Within N12, rhombohedral Al₄As₃Sb (R3m) (+2% axial strain in the [0001] direction) is found to have a mean electron mass of 0.33 m_e.
monoclinic RbK₂Ag₃C₆ (C2/m) was studied in GGA-PBEsol, where its mean electron mass equals 0.59 m_e.